Computed values

Crystal; Space group; System; Theory; Remark; Drop in κ_lat at T = 300 K [%]; Added lattice thermal resistivity Δ(1/κL) at 300 K [m K/kW]
zinc-blende GaAs; F-43m; interstitial Ta, charge +2, 3 unpaired electrons, no free-carrier scattering, 1e20 defects/cm³; r2SCAN + T-matrix and Boltzmann transport; "this method missed its lab check on dopants that give free carriers; the defect's scattering is probably a little low; leaves out scattering by the defect's spin or reorientation"; 51; 24